1. PbSe (Cmcm), point defect As$_{\mathrm{Se}}$, substituted fraction x = 1/12: rev-vdW-DF2 substitution energy 1.80 eV
2. Na$_{3}$YIn$_{2}$S$_{6}$ (C2/m): LDA (remark: doubtful) hole mass (harmonic mean over directions) 1.407 m_e
3. MnP-type NiSi, (001) slab, thickness t = 5.6 Å: GGA-PBEsol density of states within about 0.2 eV of the Fermi level 0.648 states/eV per atom
4. BaSrZr2O6 (I-42m): rigid-ion Morse (force field) lowest optical phonon at the zone centre (negative if imaginary) 28.12 cm⁻¹
5. Cd3SSe2 (I-4m2), neutral Cd vacancy (next to 4 Se), 30-atom cell: r²SCAN (remark: doubtful: the moment doesn't fit the electron count, so bands are partly filled on this k-mesh) net spin moment of the cell 1.249 μB, largest spin moment on one atom 0.146 μB
6. ordered Cd$_{0.75}$Zn$_{0.25}$S$_{0.5}$Se$_{0.5}$ (R3m), (11$\bar{2}$0) slab, thickness t = 10.3 Å: PBE+D3 ionization potential 5.82 eV
7. Cu$_{5}$Al (P2/m): EAM (force field) shear modulus (Hill average) 52.79 GPa, Young's modulus (Hill average) 141.3 GPa
8. HfZrIn2 (P21/m), (010) surface, 8.2 Å film: GGA-PBEsol surface energy 1.54 J/m²